First-principles data

- Si_W in a-W2C, mean value over the sites sampled: DFT (r2SCAN) (remark: a learned potential made the glass) Bader charge of Si 0.53 e, Bader volume of Si 11.6 Å³, magnetic moment of Si 0.0 μB, distance from Si to its nearest atom 2.11 Å